{"formula": "CrVO3", "sg": "P63/mmc", "xc": "PBEsol, harmonic", "lowest non-acoustic phonon frequency at Γ using the PBEsol functional (negative values denote imaginary modes) [cm⁻¹]": 101, "PBEsol wavenumber of the highest mode at q = 0 with no LO-TO correction [cm⁻¹]": 669, "minimum phonon wavenumber over wave vectors that double the unit cell (DFT-PBEsol, negative when imaginary) [cm⁻¹]": 58, "most negative imaginary-mode wavenumber calculated with the PBEsol functional (0 if none) [cm⁻¹]": -77, "PBEsol highest phonon frequency ω_max [cm⁻¹]": 733}